Computed values

rev-vdW-DF2 run on atomic H adsorbed on Rh(211) precovered with 2.2 hfac per nm², 1.78 nm² cell, hfac: hexafluoroacetylacetonate (remark: the layer rearranges into a lower form than its reference; the search may have missed a lower arrangement of the layer) finished: Bader net charge Q_ads = -0.10 e, work function change upon adsorption, ΔΦ = 0.01 eV, largest harmonic frequency of the adsorbed species = 1335 cm^-1
HISS run on ordered Hf0.5Zr0.5O2 in No. 7, (V_O + V_O) complex, on the O site with 2 Hf + 1 Zr neighbours at a mean 2.11 Å and the O site with 2 Hf + 2 Zr neighbours at a mean 2.19 Å, net spin 1 μB at charge -1 and 0 μB at charge -2, in a metastable form at charge -1 (remark: one charge is never the lowest (negative U); such values missed their lab check) finished: lattice relaxation energy in charge state -1, starting from the relaxed structure of charge state -2 = 0.78 eV, Huang–Rhys factor S for relaxation in charge state -1 from the geometry of charge state -2 = 29, ħΩ (charge -1, -1/-2 configuration coordinate) = 20 meV, lattice relaxation energy in charge state -2, starting from the relaxed structure of charge state -1 = 0.80 eV, Huang–Rhys factor S for relaxation in charge state -2 from the geometry of charge state -1 = 29, ħΩ (charge -2, -1/-2 configuration coordinate) = 20 meV
HSE06 hybrid DFT run on alpha-quartz silicon dioxide in No. 154, (S_O + S_O) complex, charge +1, spin 1/2, about C2 symmetry, nucleus: Si with 3 O at 1.59 to 1.60 Å and 1 S at 2.13 Å, 2.13 Å from the atom with the most spin, mean of 2 alike (remark: the isotropic part lacks core polarization) finished: A_iso(²⁹Si) = 13.5 MHz, anisotropic part b of the silicon-29 hyperfine interaction (where A∥ = a + 2b) = -0.66 MHz
DFT (PBEsol) run on Nb (niobium metal) in No. 229, indium replacing niobium at the pure screw (1/2)⟨111⟩ dislocation, Burgers vector 1/2⟨111⟩, line along ⟨111⟩, one defect per 8.5 Å of line finished: nearest-neighbor distance of In at the dislocation core = 2.87 angstrom, Löwdin charge on In at the dislocation core = -0.76 e, core-centre distance of the minimum-energy site = 6.0 angstrom, percentage excess in Voronoi volume at its preferred site in the pristine core = 0.3 %
r2SCAN meta-GGA run on Sn at the Σ13 symmetric tilt grain boundary of hcp Ru with boundary plane (31-40) and tilt axis [0001], one solute atom per 0.83 nm² (remark: only its sign was checked against measurements; the host has moments that may be an artifact) finished: free-surface minus interface segregation energy per solute atom (Rice-Wang, negative = embrittling), with the most stable site on either fracture surface = -1.82 eV, ΔW_sep per unit area with the solute on its preferred fracture surface, at the most stable site = -0.35 J m-2
r2SCAN+rVV10 run on single Nb atom on Se-deficient freestanding monolayer InSe, one Se atom removed from the top surface (remark: not checked against measurements; the highest hop lies on one face, not in the crossing; assumes that the spin changes freely) finished: activation energy for penetration of the sheet from its lowest-energy site = 1.88 eV
HSE06 on r2SCAN geometries run on GaP (gallium(III) phosphide) in No. 216, silicon on the gallium sublattice at the P-core 30° Shockley partial dislocation, Burgers vector 1/6⟨112⟩, line along ⟨110⟩, glide plane (111), core structure: glide set, with its core atoms paired along the line, one defect per 15.4 Å of line (remark: not checked against measurements) finished: lowest-formation-energy charge state in the dislocation core, EF at midgap = -1 e, ground-state charge of the defect in bulk material away from the dislocation, EF at the middle of the band gap = 1 e
PW6B95-D3(BJ)//ωB97X-D3(BJ) run on the gas-phase protolysis Ti(NH2)2Cl2 + NH3 → Ti(NH2)3Cl + HCl (remark: the same calculation in ωB97M-V missed its lab check on transition metals' reaction enthalpies) finished: heat of reaction ΔH at 298 K = 81.7 kJ mol⁻¹
HISS run on wurtzite zinc(II) oxide in No. 186, As_Zn center, net spin 1 μB at charge +2 and 0 μB at charge +1 (remark: one charge is never the lowest (negative U); such values missed their lab check) finished: lattice relaxation energy in charge state +2, starting from the relaxed structure of charge state +1 = 1.53 eV, lattice relaxation energy in charge state +1, starting from the relaxed structure of charge state +2 = 1.69 eV
LAK with a full core hole on r2SCAN geometries run on amorphous indium gallium zinc oxide with an atomic ratio of In:Ga:Zn = 3:2:1, O atom (neighbours Ga at 1.79 Å (which has 4 O), Zn at 2.01 Å (5 O), In at 2.06 Å (5 O)), defect-free, quenched sample 6, 1 eV broadening, energy scale calibrated to ZnO's measured peak (remark: not checked against measurements; a learned potential made the glass) finished: oxygen K-edge photoabsorption cross section at peak 1 of 4 = 0.92 Mb, σ_peak (O K-edge, 2nd of 4 peaks) = 0.89 Mb, O K-edge XANES intensity at the top of peak 3 of 4 (as a cross section) = 0.51 Mb, O K-edge NEXAFS peak height (absolute cross section, 4th of 4 peaks) = 0.39 Mb
r2SCAN ΔSCF on r2SCAN+rVV10 geometries run on hydroxyl-terminated α-Al2O3(0001) at a bridging OH coverage of 15.3 nm⁻², Ti atom (bonded to 4 O, and to O of the surface) of intact adsorbed Ti(OEt)4, coverage 0.73 per nm² (remark: its lab check passed, but had no case like this; its calibration, in a metal, may not carry over; less sure, as electrons probably drifted into a level that the hole pulls down; less sure for a transition metal in a compound) finished: EB(Ti 2p3/2) (adsorbate-free surface E_vac = 0, calibrated to one experimental line) = 462.14 eV
r2SCAN+rVV10//rev-vdW-DF2 run on SiH3Cl* → SiH2Cl* + H* on Si-terminated C54-TiSi2(111) with 5.9 I/nm² preadsorbed, 1.36 nm² cell (remark: the same calculation in rev-vdW-DF2 missed its lab check on clean surfaces' barriers; the surface itself rearranges; the layer has a lower arrangement that the search missed; the saddle has no imaginary mode on a rigid slab; the layer rearranges into a higher form than its reference, and a lower one may exist) finished: reverse activation energy relative to the separately adsorbed products = 0.35 eV